DFT results

crystal, space group, case, method, result, experimental value
indium(III) antimonide, "P4_2/mnm, no. 136", spin-paired calculation, r2SCAN+rVV10, ρ_calc 5.36 g/cm³; atomisation energy per atom 2.84 eV per atom, "InSb (F-43m): density = 5.77 g/cm³ (300 K), cohesive energy = 523 kJ/mol, or 2.71 eV per atom (enthalpy of atomization)"
Al2Ti3O5, C2/c, -, r2SCAN+U, ρ_calc 4.51 g/cm³; energy relative to competing phases 173 meV atom⁻¹, -
Cr(BF4)F2, "P-42m, no. 111", -, r2SCAN+U, ρ_calc 3.38 g/cm³; energy relative to competing phases 188 meV atom⁻¹, -
CoGaGe, P4/nmm, -, DFT (r2SCAN), ρ_calc 7.85 g/cm³; atomisation energy per atom 3.95 eV per atom; N(EF) 0.297 per eV per atom, -
MnAlZrO5, "P2_1/c, no. 14", -, r2SCAN+U, ρ_calc 5.20 g/cm³; energy relative to competing phases 66 meV atom⁻¹, -
BaRuI6, "P-1, no. 2", -, DFT (r2SCAN), ρ_calc 4.95 g/cm³; energy relative to competing phases 47 meV atom⁻¹; atomisation energy per atom 2.80 eV per atom, -
ZrNbS3, "P1, no. 1", -, r2SCAN+rVV10, ρ_calc 4.89 g/cm³; atomisation energy per atom 6.05 eV per atom; N(EF) 0.012 per eV per atom, -
MnO2, I4/m, -, DFT (r2SCAN), ρ_calc 4.32 g/cm³; energy relative to competing phases 15 meV atom⁻¹; atomisation energy per atom 4.96 eV per atom, density = 4.21 g/cm³ (α); MnO2 (phase not stated): cohesive energy = 1299.1 kJ/mol (298 K)